First-principles data

formula	space group	case	theory	result
MgCr₂Ge₄O₁₂	C2	-	r2SCAN+U and HSE06	total (electronic + ionic) dielectric constant 8.7
P₂S₇	P2₁/c	-	r2SCAN+rVV10 and r2SCAN	position of the strongest infrared absorption band 674 cm^-1; intensity of the strongest infrared line 1000 km/mol; summed IR intensity ΣI_IR 2431 km/mol; wavenumber of the highest-lying longitudinal polar phonon 706 cm^-1
Y₃ONTe₂	Pnma	300 K	r2SCAN	upper cut-off frequency enclosing 50% of the integrated spectral thermal conductivity κ(ω) 49 cm^-1; upper cut-off frequency enclosing 90% of the integrated spectral thermal conductivity κ(ω) 153 cm^-1
CdZnO2	P-4m2	-	HSE06+SOC	a-axis electrical conductivity per relaxation time σ/τ of the undoped material at 900 K 0.0011 ×10¹⁸ per Ω m s; ratio of c-axis electrical conductivity to relaxation time at 900 K without doping 0.0011 ×10¹⁸ per Ω m s
Zn2GaV3O8	R-3	-	r2SCAN+U	average self-force constant of Zn 163 N/m; average self-force constant of Ga 271 N/m; average self-force constant of V 323 N/m; average self-force constant of O 224 N/m
Mn₂SnS₄	Cmmm	-	r2SCAN	isochoric specific heat capacity (298 K) 0.452 kJ/(kg K)
MoPd₂Au	P4/mmm	-	PBEsol+SOC	resistivity ρ_a at room temperature 8.5 micro-ohm cm; electrical resistivity along the c axis at room temperature 13 micro-ohm cm
Cu₂InGaTe₄	I4̄	-	HSE06+SOC	thermopower S (undoped, a direction, 600 K) -484 uV/K; thermopower S (undoped, a direction, 900 K) -280 uV/K; Seebeck coefficient S_c of the undoped material at 600 K -406 uV/K; Seebeck coefficient S_c of the undoped material at 900 K -171 uV/K